We ran PBEsol ΔSCF on r2SCAN+rVV10 geometries on a Si atom (in Cl5Si2; bonded to 3 Cl and Si) of reacted Si2Cl6 (split into Cl5Si2 (on Cu) and Cl (on Cu)) on bare Cu(100) (coverage 0.99 per nm²) (remark: its lab check passed, but had no case like this; other products may be lower) and found that its Si 2p3/2 binding energy (referenced to the Fermi level, calibrated to one measured line) is 102.08 eV. When a surface Si atom (bonded to 3 Ge, and to O of the adsorbate; 0.6 Å below the adsorbate-free surface's top heavy atom) beside intact adsorbed CO2 on adsorbate-free (100) surface of Si₀.₅Ge₀.₅ with p(2×2)-ordered tilted dimers (coverage 0.82 per nm²) is calculated with r2SCAN ΔSCF on r2SCAN+rVV10 geometries (remark: one random arrangement of the alloy), the Si 2p3/2 BE (vs. E_vac of the adsorbate-free surface, one-point calibration to experiment) is 104.67 eV, the Si 2p3/2 chemical shift referenced to the substrate's own Si 2p3/2 line is 0.46 eV, the initial-state contribution to the substrate-referenced silicon 2p3/2 binding-energy shift is 0.27 eV and the final-state component of the Si 2p3/2 CLS (referenced to the substrate line) is 0.19 eV. We ran r2SCAN ΔSCF on r2SCAN+rVV10 geometries on a surface Si atom (bonded to H and 2 Si, and to O of the adsorbate; 0.3 Å above the adsorbate-free surface's top heavy atom; one of 2 alike) beside reacted RuO4 (split into HO3Ru (with H from the slab, on Si) and O (on Si)) on (110) face of silicon whose topmost atoms each carry a single hydrogen atom (coverage 0.80 per nm²) (remark: its lab check passed, but had no case like this; other products may be lower) and found that its Si 2p3/2 BE (vs. E_vac of the adsorbate-free surface, one-point calibration to experiment) is 104.57 eV, its Si 2p3/2 chemical shift referenced to the substrate's own Si 2p3/2 line is 0.69 eV, its initial-state contribution to the substrate-referenced silicon 2p3/2 binding-energy shift is 0.04 eV and its final-state component of the Si 2p3/2 CLS (referenced to the substrate line) is 0.65 eV. We ran PBEsol ΔSCF on r2SCAN+rVV10 geometries on a Si atom (in Cl2HSi; bonded to H and 2 Cl, and to Al of the surface) of reacted SiHCl3 (split into Cl2HSi (on Al) and Cl (on Al)) on adsorbate-free Al (111) facet (coverage 0.91 per nm²) (remark: its lab check passed, but had no case like this; other products may be lower) and found that its Si 2p3/2 binding energy (referenced to the Fermi level, calibrated to one measured line) is 101.06 eV. When a surface Si atom (bonded to 3 N, and to Cl of the adsorbate; 0.4 Å above the adsorbate-free surface's top heavy atom; Si-N 1.68 to 1.76 Å, Si-adsorbate Cl 2.05 Å) beside reacted SiCl4 (split into Cl2Si (on N) and 2 × Cl (on Si)) on bare (101̄0)-oriented β-Si₃N₄ surface (coverage 0.76 per nm²) is calculated with HSE06 ΔSCF on r2SCAN+rVV10 geometries (remark: its lab check passed, but had no case like this; other products may be lower), the Si 2p3/2 BE (vs. E_vac of the adsorbate-free surface, one-point calibration to experiment) is 108.37 eV and the Si 2p3/2 chemical shift referenced to the substrate's own Si 2p3/2 line is 0.94 eV. We ran r2SCAN ΔSCF on r2SCAN+rVV10 geometries on a Si atom (in C3H9Si; bonded to 3 C, and to O of the surface) of reacted SiMe3Cl (split into C3H9Si (on O) and Cl (on Ti)) on clean rutile TiO₂(110) surface (coverage 0.87 per nm²) (remark: its lab check passed, but had no case like this; other products may be lower) and found that its Si 2p3/2 BE (vs. E_vac of the adsorbate-free surface, one-point calibration to experiment) is 106.10 eV. We ran r2SCAN ΔSCF on r2SCAN+rVV10 geometries on a surface Si atom (bonded to 3 Co, and to N of the adsorbate; 0.1 Å above the adsorbate-free surface's top heavy atom) beside intact adsorbed SiH3(NMe2) on clean CoSi₂(111) surface with Si–Co–Si trilayer termination (coverage 0.91 per nm²) (remark: its lab check passed, but had no case like this; at best metastable, as a reacted form is lower) and found that its Si 2p3/2 binding energy (referenced to the Fermi level, calibrated to one measured line) is 99.39 eV, its Si 2p3/2 chemical shift referenced to the substrate's own Si 2p3/2 line is 0.00 eV, its initial-state contribution to the substrate-referenced silicon 2p3/2 binding-energy shift is 0.11 eV and its final-state component of the Si 2p3/2 CLS (referenced to the substrate line) is -0.11 eV. When a Si atom (in a molecule with no bond to the surface; bonded to 3 O and C) of intact adsorbed SiPh(OMe)3 on (101) surface of α-cristobalite SiO₂ bearing 2.4 trimethylsiloxy and 2.4 OH groups per square nanometer (coverage 0.61 per nm²) is calculated with PBEsol ΔSCF on r2SCAN+rVV10 geometries (remark: its lab check passed, but had no case like this; one of several forms of this termination), the Si 2p3/2 BE (vs. E_vac of the adsorbate-free surface, one-point calibration to experiment) is 106.83 eV and the Si 2p3/2 chemical shift referenced to the substrate's own Si 2p3/2 line is -0.75 eV. We ran RPBE ΔSCF on r2SCAN+rVV10 geometries on a Si atom (in C4H11NSi; bonded to 2 H and N, and to 3 Mo of the surface) of reacted SiH3(NEt2) (split into C4H11NSi (on Mo) and 2 × H (on Mo)) on bare Mo(110) (coverage 0.89 per nm²) (remark: its lab check passed, but had no case like this; other products may be lower) and found that its Si 2p3/2 binding energy (referenced to the Fermi level, calibrated to one measured line) is 100.11 eV. We ran r2SCAN ΔSCF on r2SCAN+rVV10 geometries on a Si atom (in C3H9Si; bonded to 3 C, and to F of the surface) of reacted SiMe3Cl (split into C3H9FSi (with F from the slab, with no bond to the surface) and Cl (on Zn)) on fluorinated wurtzite ZnO(0001), with 5.6 bridging F per nm² (coverage 0.92 per nm²) (remark: its lab check passed, but had no case like this; the slab has an unscreened polarization field; the slab's own field lowers the top's lines by roughly 0.2 eV against the substrate's; other products may be lower) and found that its Si 2p3/2 BE (vs. E_vac of the adsorbate-free surface, one-point calibration to experiment) is 107.08 eV. When a Si atom (bonded to 2 H and 2 Cl, and to O of the surface) of intact adsorbed SiH2Cl2 on bare monoclinic ZrO2(-111) (coverage 0.75 per nm²) is calculated with PBEsol ΔSCF on r2SCAN+rVV10 geometries (remark: its lab check passed, but had no case like this; at best metastable, as a reacted form is lower), the Si 2p3/2 BE (vs. E_vac of the adsorbate-free surface, one-point calibration to experiment) is 106.79 eV. When a Si atom (bonded to 2 H and 2 N) of intact adsorbed SiH2(NEt2)2 on amorphous Al₂O₃ with 7.2 OH groups/nm² (coverage 0.45 per nm²) is calculated with HSE06 ΔSCF on r2SCAN+rVV10 geometries (remark: its lab check passed, but had no case like this; one small patch, and a learned potential made the glass; the surface is metastable, as it has a lower form), the Si 2p3/2 BE (vs. E_vac of the adsorbate-free surface, one-point calibration to experiment) is 106.51 eV. When a surface Si atom (bonded to 3 C, and to N of the adsorbate; 0.1 Å below the adsorbate-free surface's top heavy atom) beside reacted SiMe3(NMe2) (split into C4H12NSi (on C and Si) and CH3 (on Si)) on clean 4H-SiC (112̄0) (coverage 0.93 per nm²) is calculated with r2SCAN ΔSCF on r2SCAN+rVV10 geometries (remark: its lab check passed, but had no case like this; other products may be lower), the Si 2p3/2 BE (vs. E_vac of the adsorbate-free surface, one-point calibration to experiment) is 105.65 eV, the Si 2p3/2 chemical shift referenced to the substrate's own Si 2p3/2 line is 0.12 eV, the initial-state contribution to the substrate-referenced silicon 2p3/2 binding-energy shift is -0.05 eV and the final-state component of the Si 2p3/2 CLS (referenced to the substrate line) is 0.17 eV. When a surface Si atom (bonded to 3 Si and 4 Ti, and to C of the adsorbate; level with the adsorbate-free surface's top heavy atom) beside intact adsorbed HCHO on bare C54-phase TiSi₂(001) (coverage 0.64 per nm²) is calculated with PBEsol ΔSCF on r2SCAN+rVV10 geometries (remark: its lab check passed, but had no case like this; the thin slab distorts; the surface is metastable, as it has a lower form), the Si 2p3/2 binding energy (referenced to the Fermi level, calibrated to one measured line) is 99.45 eV and the Si 2p3/2 chemical shift referenced to the substrate's own Si 2p3/2 line is 0.29 eV. We ran HSE06 ΔSCF on r2SCAN+rVV10 geometries on a Si atom (in ClH2Si; bonded to 2 H and Cl, and to O of the surface) of reacted SiH2Cl2 (split into ClH2Si (on O) and Cl (on In)) on bixbyite In₂O₃ exposing an adsorbate-free (111) plane (coverage 0.56 per nm²) (remark: its lab check passed, but had no case like this; other products may be lower) and found that its Si 2p3/2 BE (vs. E_vac of the adsorbate-free surface, one-point calibration to experiment) is 107.76 eV. We ran PBEsol ΔSCF on r2SCAN+rVV10 geometries on a Si atom (in ClH2Si; bonded to 2 H and Cl, and to N of the surface) of the adsorbed product of the step N-H* + SiH2Cl2 → N-SiH2Cl* + HCl on TiN(111), with a full layer of NH in the places of the next N (coverage 1.08 per nm²) (remark: its lab check passed, but had no case like this; an idealized termination; the product may have lower forms) and found that its Si 2p3/2 binding energy (referenced to the Fermi level, calibrated to one measured line) is 101.52 eV. When a Si atom (bonded to 2 F, and to 2 Si of the surface) of intact adsorbed SiF2 on clean NiSi(010) (Pnma setting, b the shortest axis) (coverage 0.89 per nm²) is calculated with RPBE ΔSCF on r2SCAN+rVV10 geometries (remark: its lab check passed, but had no case like this; the thin slab distorts; the surface is metastable, as it has a lower form; at best metastable, as a reacted form is lower), the Si 2p3/2 binding energy (referenced to the Fermi level, calibrated to one measured line) is 100.96 eV and the Si 2p3/2 chemical shift referenced to the substrate's own Si 2p3/2 line is 1.29 eV. When a Si atom (in SiH3; bonded to 3 H, and to S of the surface) of the adsorbed product of the step S-H* + SiH3(NiPr2) → S-SiH3* + HNiPr2 on SH- and H-passivated Ge(100)-2×1 (one of each per dimer, SH lining one side of the row and H the other) (coverage 0.78 per nm²) is calculated with PBEsol ΔSCF on r2SCAN+rVV10 geometries (remark: its lab check passed, but had no case like this; the product may have lower forms), the Si 2p3/2 BE (vs. E_vac of the adsorbate-free surface, one-point calibration to experiment) is 105.61 eV. When a Si atom (in Cl2Si; bonded to 2 Cl, and to 3 Rh of the surface) of reacted SiHCl3 (split into Cl2Si (on Rh), H (on Rh) and Cl (on Rh)) on adsorbate-free Rh (111) facet (coverage 1.01 per nm²) is calculated with PBEsol ΔSCF on r2SCAN+rVV10 geometries (remark: its lab check passed, but had no case like this; other products may be lower), the Si 2p3/2 binding energy (referenced to the Fermi level, calibrated to one measured line) is 100.42 eV. When a Si atom (in SiH; bonded to H, and to 4 Ta of the surface) of the adsorbed product of the step SiH3* → SiH2* + H* (earlier: SiH4 dissociates at its bond to H) on adsorbate-free Ta (110) facet (coverage 0.81 per nm²) is calculated with PBEsol ΔSCF on r2SCAN+rVV10 geometries (remark: its lab check passed, but had no case like this; the product may have lower forms), the Si 2p3/2 binding energy (referenced to the Fermi level, calibrated to one measured line) is 98.95 eV. When a Si atom (bonded to H and 3 N) of intact adsorbed SiH(NMe2)3 on clean GaAs(110) (coverage 0.74 per nm²) is calculated with r2SCAN ΔSCF on r2SCAN+rVV10 geometries (remark: its lab check passed, but had no case like this), the Si 2p3/2 BE (vs. E_vac of the adsorbate-free surface, one-point calibration to experiment) is 106.75 eV. When a Si atom (in CH3ClSi; bonded to C and Cl, and to O and Ru of the surface) of reacted SiMeCl3 (split into CH3ClSi (on O and Ru) and 2 × Cl (on Ru)) on (0001) face of ruthenium with 25% of its hcp hollows filled by oxygen in a 2×2 superstructure (coverage 0.99 per nm²) is calculated with PBEsol ΔSCF on r2SCAN+rVV10 geometries (remark: its lab check passed, but had no case like this; other products may be lower), the Si 2p3/2 binding energy (referenced to the Fermi level, calibrated to one measured line) is 100.35 eV. We ran r2SCAN ΔSCF on r2SCAN+rVV10 geometries on a Si atom (in SiH3; bonded to 3 H, and to 2 O of the surface) of the adsorbed product of the step O-H* + SiH3(NSi2H6) → O-SiH3* + disilazane on hydroxylated monoclinic HfO2(-111), with 2.3 terminal OH and 2.3 bridging OH per nm² (coverage 0.76 per nm²) (remark: its lab check passed, but had no case like this; the product may have lower forms) and found that its Si 2p3/2 BE (vs. E_vac of the adsorbate-free surface, one-point calibration to experiment) is 106.24 eV. When a Si atom (in Cl3Si; bonded to 3 Cl, and to O of the surface) of reacted SiCl4 (split into Cl3Si (on O) and Cl (with no bond to the surface)) on amorphous Ta₂O₅ with 4.7 OH groups/nm² (coverage 0.79 per nm²) is calculated with PBEsol ΔSCF on r2SCAN+rVV10 geometries (remark: its lab check passed, but had no case like this; one small patch, and a learned potential made the glass; the surface is metastable, as it has a lower form; other products may be lower), the Si 2p3/2 BE (vs. E_vac of the adsorbate-free surface, one-point calibration to experiment) is 107.34 eV.